Calculated properties

formula	symmetry	theory	n_a(589 nm)	refractive index at 589 nm for light polarized along b	index of refraction for c-polarized light (589 nm)
orthorhombic Ag2GeS3	No. 44	r²SCAN shifted to the HSE06 gap	2.31	2.86	3.09
orthorhombic Cs2USe3	No. 63	r²SCAN+rVV10 shifted to the HSE06 gap	2.00	2.08	2.14